Computed values

SrHfP₂ (strontium hafnium phosphide) in R3̄m, rhombohedral | r2SCAN+rVV10 | E_form -1.4 eV per atom
TeOBr₂Cl₂ in P1, triclinic | optB86b-vdW | cell volume per atom 28 Å3/atom
Ac₃Pt₄Si (actinium platinum silicide) in P6̄, hexagonal | r2SCAN | E_form -1.1 eV per atom
YOBr in I4/mmm | r2SCAN+D4 | magnetic moment per atom 0.0 Bohr magnetons per atom
HfZr5Ir3 in Fmmm, compare: mixture | PBE | V_atom (PBE) 20.35 Å3/atom | GGA-PBE formation energy E_form -0.678 eV per atom
intermetallic TcBe₂ in P6₃/mmc, hexagonal | PBE | E_form -0.4 eV per atom
intermetallic LiLaIrIn₄ in P4/mmm, tetragonal | r2SCAN | E_form -0.4 eV per atom
KGd4O2N3 in R-3m | HSE06 | density 7.73 g/cm^3